Calculated properties

LDA predicts that monoclinic ordered Al0.5Ga0.5Te (Cm, #8) has a volume of 29.7 Å³ per atom. TASK gives a nanosheet of monoclinic Mo4ReS8Se2 (Cm, #8) (2 layers) a work function of 3.96 eV. HISS gives the (110) surface of LiGaO2 (I-42d) (7.9 Å film) an ionization energy of 7.99 eV. r2SCAN gives the V_Zn^0 defect (next to 8 Rh, 1 Sb and 5 Zn) in tetragonal Rh4Zn3Sb (I4/mmm, #139) (32-atom cell) a density of states within about 0.4 eV of the Fermi level of 0.292 states/eV per atom. HSE06 gives the (010) surface of CrIrNi (P21/m) (8.3 Å film) (remark: doubtful: it includes the strain energy of another functional's geometry) a surface energy of 2.64 J/m². HSE06 predicts that the tetragonal MoAl (100) surface (P4/nmm, #129) (8.0 Å film) (remark: doubtful: it includes the strain energy of another functional's geometry) has a surface energy of 2.82 J/m². HSE06 predicts that the As_O defect in ilmenite cadmium metastannate (R-3, #148) (1 in 24) has a computed widest gap near the Fermi level of 1.313 eV and a computed gap between filled and empty levels of 0.000 eV. In the lab, undoped CdSnO3 (ilmenite, R-3) shows a band gap of 3.07 eV. TM gives SrMgAgAuZn (C2) (remark: doubtful: it includes the strain energy of another functional's geometry) an energy of mixing from SrMgAg2Zn and SrMgAu2Zn in the Imm2 structure of -24.78 meV/atom. PBEsol gives the Si_C^0 defect (4-fold site) in trigonal ordered Ge2.5Si2.5C (P3m1, #156) (36-atom cell, from the pure elements) (remark: doubtful) a formation energy of -2.17 eV. HSE06 gives the (10-11) surface of BaMg3 (P63/mmc) (8.2 Å film) (remark: doubtful) a density of states within about 0.2 eV of the Fermi level of 0.797 states/eV per atom. HSE06 gives the monoclinic Mg2Pd2Ga3 (001) surface (C2/m, #12) (6.2 Å film) a density of states within about 0.2 eV of the Fermi level of 0.706 states/eV per atom. HSE06 gives the Au_Ti defect (7-fold site) in monoclinic Ti3B4 (C2/m, #12) (1 in 15) a density of states within about 0.4 eV of the Fermi level of 0.249 states/eV per atom. PBEsol predicts that the V_Co^0 defect (next to 6 Co, 2 Mo, 1 Ni and 3 Ta) in trigonal Ta2MoCo8Ni (P3m1, #156) (36-atom cell) has a density of states within about 0.4 eV of the Fermi level of 1.310 states/eV per atom, a spin polarisation near the Fermi level of -17.28 %, a net spin moment of the cell of 11.38 μB and a largest spin moment on one atom of 1.220 μB. PBEsol gives the tetragonal MnFeSn4 (100) surface (I422, #97) (6.5 Å film) a mean distance to the nearest neighbour of 2.582 Å, a distance between the film's outermost nuclei of 5.338 Å and a shortest distance between two atoms of 2.546 Å. r2SCAN predicts that B substituting for C in CaFeCoC2 (I-4m2) (25% B) has a density of states within about 0.4 eV of the Fermi level of 0.370 states/eV per atom. PBEsol gives the Cr_Fe defect in orthorhombic Mn2FeCo (Pmm2, #25) (1 in 8) a density of states within about 0.4 eV of the Fermi level of 1.211 states/eV per atom. BEEF-vdW predicts that the W_Nb^0 defect in rhombohedral TaNbW2C3 (R3m, #160) (28-atom cell, from the pure elements) (remark: doubtful: it includes the strain energy of another functional's geometry) has a formation energy of 0.89 eV. r2SCAN predicts that the orthorhombic TaNi5 (100) surface (Cmmm, #65) (9.0 Å film) has a surface energy of 2.71 J/m². vdW-DF2 predicts that the tetragonal Zr2Co2Cu (101) surface (P4/mbm, #127) (12.2 Å film) has a density of states within about 0.2 eV of the Fermi level of 0.918 states/eV per atom. HSE12 predicts that the (100) surface of Ba3Pd2Ga2 (Immm) (10.9 Å film) (remark: doubtful: it includes the strain energy of another functional's geometry) has a surface energy of 0.55 J/m². r2SCAN gives hexagonal ordered Ti2CS0.5Se0.5 (P-6m2, #187) a density of states within about 0.2 eV of the Fermi level of 0.277 states/eV per atom. r2SCAN gives the Bi_Sn defect in monoclinic SnPtO4 (P2/m, #10) (1 in 4) a lattice constant a of 4.667 Å, a lattice constant b of 3.233 Å, a lattice constant c of 4.719 Å, a mean distance from the doped site to its 6 nearest neighbours of 2.165 Å and a change in volume per atom of 3.275 %. PBEsol gives the V_Pt^0 defect (site 3 of 3) in monoclinic Pt5Sn (C2/m, #12) (36-atom cell) a density of states within about 0.4 eV of the Fermi level of 0.781 states/eV per atom. PBEsol gives monoclinic ordered Mg2Si0.75Ge0.25O4 (Pm, #6) a volume of 10.5 Å³ per atom.